Simulation summary

1. Sr2CdH6 [Fm-3m]: HSE calculated band gap 1.99 eV
2. CdHfO3 [R-3], +0.8% biaxial strain in the (10-10) plane: r²SCAN50 calculated band gap 7.85 eV
3. Hg3Zn3Se5Te [P3m1]: PET-OMAD-S (machine-learned potential) (remark: without LO-TO splitting) highest zone-center phonon frequency 225 cm⁻¹
4. CuScMg [Cmcm, orthorhombic]: GGA-PBEsol density of states within about 0.2 eV of the Fermi level 0.743 states/eV per atom, shear modulus (Hill average) 26.63 GPa, Young's modulus (Hill average) 71.31 GPa, Drude plasma energy (mean over directions) 4.563 eV, Drude plasma energy (in the basal plane) 4.217 eV, Drude plasma energy (along c) 5.186 eV
5. Zr3SSeTe4 [P3m1, trigonal]: DFT-LDA density of states within about 0.2 eV of the Fermi level 0.258 states/eV per atom
6. ordered ThNI0.75Br0.25 [I4mm, tetragonal]: EV93 mean electron effective mass 0.97 electron masses
7. MgGe2I6 [C2/m, monoclinic]: r²SCAN+rVV10 mean electron effective mass 0.48 electron masses
8. Ba4SnSiS8 [Pm]: r²SCAN calculated band gap 2.88 eV
9. Zn3CdO2S2 [C2], +3% biaxial strain in the (001) plane: r²SCAN (remark: doubtful) static dielectric constant 10.6
10. AlSc2Y2N5 [R3m, rhombohedral]: GGA-PBEsol volume 11.8 Å³ per atom
11. SnPd2CuAu2 [R3m, rhombohedral]: HSE density of states within about 0.2 eV of the Fermi level 0.293 states/eV per atom
12. ScInN2 [Pmmn]: HSE calculated band gap 2.95 eV
13. RbCsTeF6 [P3, trigonal], +1% biaxial strain in the (0001) plane: GGA-PBEsol static dielectric constant 9.8
14. Y4GaN5 [C2/m]: GGA-PBEsol mean electron effective mass 0.24 electron masses
15. SnRaLi2Se4 [I-42m, tetragonal]: mBEEF hole mass (harmonic mean over directions) 1.030 m_e
16. AuAgZr [I4mm, tetragonal]: BEEF-vdW volume 19.5 Å³ per atom